orthorhombic Hf3Mn2Ga6 in No. 59, (001) slab, Hf termination above 2 Ga and 2 Hf / r2SCAN meta-GGA / work function: 4.16 eV
orthorhombic YScCu in No. 62, (101) slab, YCu termination above Y / r2SCAN meta-GGA / work function: 2.97 eV
Nb2RuPtSn2 in I-42d, (110) surface, ending in Nb2RuPtSn2 over Nb2RuPtSn2 / r2SCAN meta-GGA / work function: 4.40 eV
PtHg4 in Im-3m, (100) surface, ending in half a plane of Pt over 4 Hg / r2SCAN meta-GGA / work function: 4.41 eV
fluorite-type AuGa2, (110) slab, a half-occupied layer of AuGa2 termination above AuGa2 / r2SCAN meta-GGA / work function: 4.41 eV
orthorhombic Mo2CoB2 in No. 71, (001) slab, Mo termination above Mo / r2SCAN meta-GGA / work function: 4.53 eV
Th3P4-type Ce3S4, (110) slab, Ce termination above S / r2SCAN meta-GGA / work function: 2.49 eV
cubic Sr3Nb4O12 in No. 204, (211) slab, 2 O (out of 3 O) termination above SrNb2O (out of SrNb2O2) and 3 O / r2SCAN meta-GGA / work function: 3.79 eV
rhombohedral Hf2Ru3Sb2 in No. 160, (01-15) slab, Hf termination above Ru and Sb / r2SCAN meta-GGA / work function: 3.63 eV
hexagonal ZrBe5 in No. 191, (10-11) slab, a half-occupied layer of Be termination above Be and Be / r2SCAN meta-GGA / work function: 4.55 eV
chi-Fe5C2, (100) slab, Fe termination above Fe and C / r2SCAN meta-GGA / work function: 4.21 eV
tetragonal CsV2OS2 in No. 123, (101) slab, VO termination above S / r2SCAN meta-GGA / work function: 2.89 eV